Computed values

The (11-20) surface of trigonal Co3PdNi2 (P3m1) (7.6 Å thick film) was studied in r²SCAN, where its work function Φ equals 4.30 eV. Within BEEF-vdW, the (100) surface of Ca6AuZn5 (Cmmm) (7.7 Å film) is found to have a D(E) averaged from about 0.2 eV below to about 0.2 eV above EF of 0.916 states/eV per atom. Within optPBE-vdW, a Bi-for-Si substitution (Bi_Si) (site 2 of 2) in tetragonal TiRu5Si4 (P4/mmm) (site fraction 1/16) (remark: doubtful: it includes the strain energy of another functional's geometry) is found to have a substitutional energy of 3.92 eV. Rb3KIn4Sb4H4 (R3m) was studied in AM05 (remark: doubtful: it includes the strain energy of another functional's geometry), where its formation energy from the elements equals -0.32 eV/atom. The (11-20) surface of ScInN2 (P3m1) (7.1 Å film) was studied in N12, where its electron affinity equals 3.08 eV. A film, in (001) orientation, of LaZn2In (thickness: approx. 8 Å, indexing: ordered cell, substitution: Sn for outermost In) was studied in HSE, where its theoretical Eg equals 0.00 eV. Within GGA-PBEsol, the (110) surface of tetragonal WMn2Ga (P4/mmm) (8.4 Å thick film) is found to have a γ_surf of 2.38 J m-2. Within HSE, a neutral Mo interstitial (Mo_i) in orthorhombic WMo2VSe8 (Pmm2) (supercell size: 24 atoms, reference: pure elements) (remark: doubtful: it includes the strain energy of another functional's geometry) is found to have a defect formation energy of 1.26 eV. The neutral H interstitial (H_i) in monoclinic NaYO2 (C2/c) (supercell size: 32 atoms, reference: pure elements) was studied in SOGGA (remark: doubtful: it includes the strain energy of another functional's geometry), where its defect formation energy equals 2.37 eV. Mo substituting for Nb (site 1 of 2) in Nb3S4 (P-3m1) (1 in 12) was studied in BEEF-vdW, where its substitutional energy equals 1.27 eV. An As-for-S substitution (As_S) (site 2 of 3) in monoclinic NbW2S3Te3 (Cm) (site fraction 1/9) was studied in rVV10, where its D(E) averaged from about 0.4 eV below to about 0.4 eV above EF equals 0.364 states/eV per atom. trigonal BaLa2Co (P-3m1) was studied in r²SCAN, where its D(E) averaged from about 0.2 eV below to about 0.2 eV above EF equals 1.009 states/eV per atom and its average vF equals 2.644 10⁵ m/s. The (100) surface of tetragonal TaV2Co5 (I4/mmm) (3.6 Å thick film) was studied in GGA-PBEsol, where its γ_surf equals 2.98 J m-2. Within MN15-L, orthorhombic SnGe3S4Se4 (P222) is found to have a harmonic average of the effective mass of holes over crystal directions of 2.973 m_0. trigonal Ti3TaIn2C2 (P3m1) was studied in MACE-MPA-0 (machine-learned potential), where its elastic stiffness constant C44 equals 66.22 GPa, its ν (Hill average) equals 0.276, its polycrystalline longitudinal elastic wave velocity vl equals 5.661 km/s, its transverse sound velocity vt of the polycrystalline aggregate equals 3.151 km/s and its Debye temperature (elastic) equals 419.6 K. Within HSE, a neutral La monovacancy (V_La) in monoclinic CaLaN4 (C2) (24-atom host supercell) is found to have a D(E) averaged from about 0.4 eV below to about 0.4 eV above EF of 0.318 states/eV per atom. An As-for-O substitution (As_O) in rhombohedral BaBiO3 (site fraction 1/18) was studied in HSE, where its theoretical maximum bandgap in the neighbourhood of the Fermi energy equals 0.728 eV and its theoretical E_LUMO − E_HOMO equals 0.000 eV. Within PBEsol+DMFT, a Fe-for-S substitution (Fe_S) (site 4 of 8) in monoclinic AsS2 (P21) (site fraction 1/16) is found to have a largest long-lived d-shell local moment in the paramagnetic state of 2.210 Bohr magnetons and an instantaneous d-shell moment (maximum over sites) of 2.476 Bohr magnetons. Within MGGAC, the (11-20) surface of RbAuTe (P63/mmc) (4.7 Å film) is found to have a VBM depth below vacuum of 4.04 eV. Within DFT-LDA, Co substituting for Fe (site 4 of 4) in Fe4PtPd2Ni3 (P4mm) (25% Co) is found to have a D(E) averaged from about 0.4 eV below to about 0.4 eV above EF of 1.005 states/eV per atom, a spin polarisation in the vicinity of the Fermi level of -49.02 %, a cell spin magnetic moment of 12.7 Bohr magnetons and a max. atomic spin moment ms of 2.741 Bohr magnetons. tetragonal Nb2IrSi2 (P4/mbm) was studied in GGA-PBEsol, where its minimum optical phonon frequency ω_min at the Γ point (imaginary modes negative) equals 98.67 1/cm. Within rSCAN, Zn substituting for Si in tetragonal SiS2 (I-42d) (1 in 8) (remark: doubtful: it includes the strain energy of another functional's geometry) is found to have a substitutional energy of 3.05 eV. A sheet of HfZr2TiS8 (P2) (2 layers) was studied in TPSS, where its theoretical lowest direct bandgap equals 0.833 eV. Within TM, tetragonal Zr8C4O (P-4m2) is found to have a D(E) averaged from about 0.4 eV below to about 0.4 eV above EF of 0.525 states/eV per atom. Within AM05, a Cu-for-Co substitution (Cu_Co) in C15 TiCo2 (site fraction 1/16) (remark: doubtful: it includes the strain energy of another functional's geometry) is found to have a substitutional energy of 0.67 eV. The (100) surface of orthorhombic In4AlAs2Sb3 (Imm2) (8.9 Å thick film) was studied in r²SCAN, where its electron affinity equals 3.87 eV. Within r²SCAN+rVV10, the (001) surface of tetragonal YScInN3 (P4/nmm) (13.9 Å thick film) is found to have a VBM depth below vacuum of 3.25 eV. tetragonal Ti3Ta2Ru4Co (P4mm) was studied in PET-OMat-S (machine-learned potential), where its bulk modulus equals 207 GPa. Within PET-OMat-S (machine-learned potential), a Si-for-As substitution (Si_As) in tetragonal YFe4As2 (P42/mnm) (site fraction 1/8) is found to have a substitutional energy of -0.11 eV. The (100) surface of tetragonal Zr2MoGe2 (P4/mbm) (13.6 Å thick film) was studied in r²SCAN+SOC, where its work function Φ equals 3.95 eV. Within MACE-MPA-0 (machine-learned potential), neutral Co on the S site (Co_S) (3-fold site) in cubic Co4InS8 (F-43m) (supercell size: 26 atoms, reference: pure elements) is found to have a defect formation energy of 2.64 eV. rhombohedral Cd6ZnTe7 (R3m) was studied in GGA-PBEsol, where its theoretical maximum bandgap in the neighbourhood of the Fermi energy equals 0.629 eV and its theoretical E_LUMO − E_HOMO equals 0.629 eV.